Simulation summary

Calculations on CH2* → CH* + H* on θ-CuAl2(101) (Al/Cu-terminated) with rev-vdW-DF2 (remark: this method missed its lab check) yield an activation barrier from the adsorbed reactant of 1.15 eV.

Calculations on the reaction Ta(CH3)3Cl2* → Ta(CH3)2Cl2* + CH3* on Si-terminated TaSi2(10-12) precovered with 7.9 Cl per nm² (1.53 nm² cell) with RPBE//rev-vdW-DF2 (remark: the surface itself rearranges; the layer rearranges into a lower form than its reference; counts from the reactant's rearranged layer; the top may be too high, as its layer is in a higher form than the reactant's; may include a further rebuilding of the surface; DFT didn't follow the whole path; the reactant is unbound in this method, so this means little) yield an activation barrier from the adsorbed reactant of 1.48 eV.

With optB88-vdW//rev-vdW-DF2, we obtain for the reaction SiH3Cl* → SiH3* + Cl* on Ni-terminated δ-Ni2Si(100) (axes b < a < c) precovered with 5.7 Cl per nm² (1.05 nm² cell) (remark: the same calculation in rev-vdW-DF2 missed its lab check on clean surfaces' barriers; the layer rearranges into a higher form than its reference, and a lower one may exist; the barrier may be too high, as the path starts above the reactants' lowest state) an activation barrier from the adsorbed reactant of 0.34 eV.

Calculations on the reaction SiH2I2* → SiH2I* + I* on Si-terminated IrSi(011) (axes b < a < c) precovered with 19.1 Ir per nm² (1.57 nm² cell) with RPBE//rev-vdW-DF2 (remark: it may split as it lands; the surface itself rearranges; the saddle is mainly another motion than the bond's breaking) yield an activation barrier from the adsorbed reactant of 0.34 eV.

With rev-vdW-DF2, we obtain for the reaction Ir(Me-amd)(CO)2* → Ir(Me-amd)(CO)* + CO* on Ir(111) precovered with 5.0 C2H5 per nm² (1.61 nm² cell, Me-amd: N,N'-dimethylacetamidinate) (remark: this method missed its lab check on clean surfaces' barriers) an activation barrier from the adsorbed reactant of 0.32 eV, an energy of the transition state relative to the gas-phase reactant of -0.99 eV and an energy of the transition state less that on the clean surface, both relative to the gas of 2.33 eV.

Calculations on the reaction SiHCl3* → SiHCl2* + Cl* on Si-terminated tetragonal WSi2(112) precovered with 4.0 N(CH3)2 per nm² (1.24 nm² cell) with r²SCAN+rVV10//rev-vdW-DF2 (remark: the same calculation in rev-vdW-DF2 missed its lab check on clean surfaces' barriers; the barrier may be too low, as DFT didn't follow the whole path) yield an activation barrier from the adsorbed reactant of 1.11 eV, a reverse activation barrier from the separately adsorbed products of 1.89 eV and an energy of the transition state relative to the gas-phase reactant of 0.72 eV.

Calculations on CH3CH2I(a) → CH3CHI(a) + H(a) on the Ru(0001) surface with a preadsorbed oxygen density of 9.8 atoms/nm² (1.02 nm² cell) with optB88-vdW//rev-vdW-DF2 (remark: the same calculation in rev-vdW-DF2 missed its lab check on clean surfaces' barriers; the layer rearranges into a higher form than its reference, and a lower one may exist) yield an activation barrier from the adsorbed reactant of 1.47 eV and a reverse activation barrier from the separately adsorbed products of 0.75 eV.

Calculations on decomposition of surface-bound cyclo[CH(SiH3)CHCHCHCH] to surface cyclopentadienyl and surface SiH3 on Mo5Si3(110) terminated by Si with rev-vdW-DF2 (remark: this method missed its lab check; it probably has a faster way to split) yield an activation barrier from the adsorbed reactant of 1.12 eV and an energy of the transition state relative to the gas-phase reactant of -0.65 eV.